1. rocksalt MgO, Pd_Mg: r²SCAN (remark: the spin is unsure) unpaired electrons (charge +2) 0.0, unpaired electrons (charge +1) 1, unpaired electrons (charge 0) 2, unpaired electrons (charge -1) 1, unpaired electrons (charge -2) 0.0, local moment on the Pd atom (charge +1, in its PAW sphere) 0.60 μB
2. amorphous In-Ga-O with In:Ga = 1:2, O atom (bonded to 1 In and 2 Ga; 3.91 Å from the defect) at interstitial H (charge -1; as H on metal; nearest metals Ga at 1.5 Å, Ga at 2.2 Å, Ga at 2.8 Å, Ga at 3.1 Å and Ga at 3.7 Å): LAK on r2SCAN geometries (remark: such values missed their lab check; a learned potential made the glass; usually not the lowest form at this charge; includes a lasting rearrangement of the glass) quadrupole coupling C_Q of ¹⁷O 4.36 MHz
3. reaction of the HF2⁻ anion with SiH3–SnH3 (model compound for SiGeSn) that cleaves the Si–Sn linkage in water, associative pathway, 3 additional explicit waters, etchant concentration 1 mol/L: LC-ωPBE-D3(BJ)/SMD//B3LYP-D4 (remark: this method missed its lab check; in ωB97M-V/SMD it lies below a neighboring minimum, so is no barrier from that side) Gibbs energy of the third transition state relative to the separated reactants (Si-F forms and H transfer, 25 °C) 64.9 kJ/mol
4. dissociation of adsorbed CH2N(CH)CHC into adsorbed CH2N(C)CHC and an adsorbed H atom on Ni-terminated δ-Ni2Si(100) (axes b < a < c): r2SCAN+rVV10//rev-vdW-DF2 (remark: not checked against measurements) reaction energy (each species adsorbed separately) 0.39 eV
5. AlIr (Pm-3m, #221), Ir lattice sites left vacant at random, 11.8 defects per 100 lattice sites, i.e. 24% of the Ir sublattice, static lattice, directionally averaged: PBEsol + Kubo-Greenwood (remark: not checked against measurements; spin-orbit coupling, which is left out, would probably raise it) residual resistivity 131 μΩ cm, residual resistivity per defect concentration 11 μΩ cm per % of sites
6. subsurface B_i in Cu(111), 2.0 B nm⁻², minimum-energy subsurface site no deeper than 2.15 Å: RPBE on rescaled rev-vdW-DF2 geometries (remark: the same calculation in rev-vdW-DF2 missed its lab check on pure metals) absorption energy (B taken from gaseous BH3 minus 3/2 H2, negative if exothermic) 0.51 eV, energy relative to B on the surface -0.71 eV
7. a Si dangling bond (backed by two O and one Si) near the interface of SiO2 on Si(111), 1.4 Å into the amorphous SiO2 from interface 1, total charge 0, reaction: Si• + H2 → Si-H + H: HSE (remark: one path at one site in one model; the released atom ends up bonded, not free; an end point may not be fully relaxed; more than one step, with one saddle converged; this method missed its lab check) energy of the transition state relative to the neutral dangling bond alone and H2 in the gas 0.66 eV
8. wurtzite ZnO (P63mc, #186), Zr_Zn, N_defect = 1e20 cm^-3, charge state +2, free-carrier scattering omitted: HSE06 (partly with r2SCAN force constants) + T-matrix and Boltzmann transport (remark: the same calculation in r2SCAN missed its lab check on dopants that give free carriers; the defect's scattering is probably a little low; the change in the bonds probably reaches beyond the atoms calculated; the longest shear waves are probably too slow) mean phonon-defect scattering rate (0.5 THz) 0.50 ns⁻¹, mean phonon-defect scattering rate (1 THz) 6.4 ns⁻¹
9. amorphous SiO2 with 4.1 OH per nm², carrying the product of O-H* + RuCpEt(CO)2 → O-Ru(C5H5)(CO)2* + C2H6, reaction Ru(C5H5)(CO)2* + H2 → RuH(CO)2* + CpH, 1.45 nm² surface unit cell: ωB97M-V//r2SCAN+rVV10 (remark: not checked against measurements; one patch of a glass that a learned potential made; other bonds change too; the precursor's own reaction is doubtful; the slab has a lower form) reaction energy (from the separated reactants to the adsorbed products) 1.06 eV, desorption energy of the gaseous product 0.40 eV
10. W (Im-3m, #229), at the r2SCAN equilibrium geometry: r2SCAN + Boltzmann transport with a constant mean free path (remark: not checked against measurements) transverse orbital magnetoresistance Δρ/ρ (averaged over three axes, with field times mean free path at 100 T nm) 0.96 %, transverse orbital magnetoresistance Δρ/ρ (averaged over three axes, with field times mean free path at 1000 T nm) 33 %, longitudinal orbital magnetoresistance Δρ/ρ (averaged over three axes, with field times mean free path at 100 T nm) 0.049 %, longitudinal orbital magnetoresistance Δρ/ρ (averaged over three axes, with field times mean free path at 1000 T nm) 0.72 %
11. AlRu (Pm-3m, #221), Cl_i, 1 bar Cl2 atmosphere, in the absence of compound formation: PBEsol on rescaled r2SCAN geometries (remark: not checked against measurements) log10 of the solubility in Cl atoms per host atom (100 °C) -65.2, log10 of the solubility in Cl atoms per host atom (400 °C) -38.3, log10 of the solubility in Cl atoms per host atom (800 °C) -25.8
12. Ni2SrP4 (Fddd, #70), relaxed using the r2SCAN functional, a the shortest axis and c the longest: r²SCAN mean Fermi velocity 4.17 ×10⁵ m/s